First-principles data

MACE-MPA-0 (machine-learned potential) predicts that tetragonal PbAgO2 (P4/mmm) has a formation energy of -0.66 eV per atom. r²SCAN predicts that monoclinic Rb2Ra2SO2 (C2/m) has a formation energy of -1.85 eV per atom. GGA-PBEsol predicts that monoclinic ordered Sn0.5Si0.5O2 (P2/c) has a formation energy of -2.24 eV per atom. GGA-PBEsol predicts that orthorhombic Cd2ZnSSe2 (Imm2) has a formation energy of -0.62 eV per atom. r²SCAN predicts that monoclinic TaNb5C3 (Cm) has a formation energy of -0.62 eV per atom. MACE-MPA-0 (machine-learned potential) gives Na6O2S (P-31m) a formation energy of -1.17 eV per atom. GGA-PBEsol gives Ca2Mg3Ag (R-3m) a formation energy of -0.18 eV per atom. r2SCAN-L gives cubic Al2RuPd (Fm-3m) a formation energy of -0.78 eV per atom. r²SCAN predicts that tetragonal YGaAl2N4 (P-42m) has a formation energy of -1.18 eV per atom. GGA-PBEsol gives monoclinic gallium orthotantalate (C2/m) a formation energy of -2.50 eV per atom. GGA-PBEsol predicts that AlNbO4 (Cmmm) has a formation energy of -2.85 eV per atom. SevenNet-0 (machine-learned potential) gives MnRh2Si (Fm-3m) a formation energy of -0.58 eV per atom. MACE-MPA-0 (machine-learned potential) gives tetragonal Fe6TlGe (P4/mmm) a formation energy of 0.19 eV per atom. AM05 predicts that rhombohedral zinc fluosilicate (R-3) has a formation energy of -2.92 eV per atom. GGA-PBEsol predicts that cubic Cs3TeH (Pm-3m) has a formation energy of -0.70 eV per atom. SOGGA gives tetragonal K2CdCl2Br2 (I4/mmm) a formation energy of -1.51 eV per atom. HSE gives trigonal VTa3Nb2C6 (P3m1) (remark: doubtful: it includes the strain energy of another functional's geometry) a formation energy of -0.67 eV per atom. GGA-PBEsol predicts that tetragonal Pd2Cu2InSn (I4mm) has a formation energy of -0.26 eV per atom. LDA gives MgZn4S5 (I-4m2) a formation energy of -1.01 eV per atom. HSE gives YRuAl2 (Cmcm) a formation energy of -0.69 eV per atom. GGA-PBEsol predicts that rhombohedral Mn2BiS (R-3m) has a formation energy of -0.05 eV per atom. SevenNet-0 (machine-learned potential) gives orthorhombic Ta3TiV2Cu2 (Pmm2) a formation energy of 0.09 eV per atom. PET-MAD-S 1.6 (machine-learned potential) predicts that tetragonal ordered Sr0.8Ba0.2S (I4/mmm) has a formation energy of -2.49 eV per atom. RPA@r2SCAN gives monoclinic bismuth orthotantalate (Cm) a formation energy of -2.29 eV per atom.